DFT results

Calculations on V2AuCu (P4mm) with PBEsol yield a directionally averaged resistivity–mean free path product of 8.042 10⁻¹⁶ Ω m², an ab-plane ρ × λ of 6.905 10⁻¹⁶ Ω m², a c-axis resistivity–mean free path product of 11.99 10⁻¹⁶ Ω m² and a Poisson's ratio (Hill) of 0.381.
Calculations on CsK3AuCl3 (Pm-3m, no. 221) with MACE-MPA-0 (machine-learned potential) yield an atomic volume of 37 Å^3/atom.
Calculations on Zr2WV3 (R-3m) with r2SCAN yield an atomic volume of 17 Å^3/atom.
Calculations on Ti3MoAl2 (P-3m1, no. 164) with PET-OMat-S (machine-learned potential) yield a bulk modulus B0 of 133 GPa.
With r2SCAN, we obtain for Ba2PtAu (Amm2, no. 38) (under 1.5 GPa) (remark: without LO-TO splitting) a top zone-centre optical mode of 112 cm⁻¹.
With MS-PBEl, we obtain for Ag2In (Fd-3m, no. 227) an atomic volume of 20 Å^3/atom.
With HSE06, we obtain for TiAg (Pmma, no. 51) (biaxial ε∥ = +1.2%, (010) plane) (remark: doubtful) a strain energy Es of 3.124 meV atom⁻¹.
With PBEsol, we obtain for VCu (Cmmm, no. 65) (using the VIr cell parameters) an average DOS within approximately ±0.2 eV of the Fermi level of 1.362 states/eV per atom and a ⟨vF⟩ of 1.836 10⁵ m/s.
Calculations on Sc3GaAl2N6 (P-3m1, no. 164) with PBEsol yield a lowest optical-branch frequency at the BZ center (negative for an imaginary mode) of 98.40 cm⁻¹, an average high-frequency dielectric constant of 8.304, a Tr(κL)/3 at 300 K of 11.71 W/m·K, a phonon thermal conductivity perpendicular to the c-axis at 300 K of 13.52 W/m·K, a lattice thermal conductivity κL along c at 300 K of 8.078 W/m·K and a lattice thermal conductivity (κxx + κyy + κzz)/3 at 300 K with one isotope per element of 11.74 W/m·K.
Calculations on NiPt (R-3m, no. 166) (biaxial ε∥ = +2.25%, (10-10) plane) with EAM (force field) yield an atomic volume of 13 Å^3/atom.
With MS-B86bl, we obtain for YCu4Al (F-43m, no. 216) a formation enthalpy of -0.3 eV atom⁻¹.
Calculations on Rb2HgBr3Cl (Cm, no. 8) with PBEsol yield a theoretical bandgap energy of 1.9 eV.
With LDA, we obtain for HfSn2GeO8 (C2/m, no. 12) a hole effective mass (harmonic mean over directions) of 1.627 m_0.
With r2SCAN, we obtain for BaSr2Pb3S6 (C2/m, no. 12) an atomic volume of 28 Å^3/atom.
With r2SCAN, we obtain for FeIr2Cd3 (P4/mmm, no. 123) (using the FeIr2Al3 cell parameters) a lowest optical-branch frequency at the BZ center (negative for an imaginary mode) of 121.5 cm⁻¹.
With MS-B86bl, we obtain for RuNi3Si8 (Pm-3m, no. 221) (biaxial ε∥ = +0.8%, (001) plane) a theoretical bandgap energy of 0.0 eV.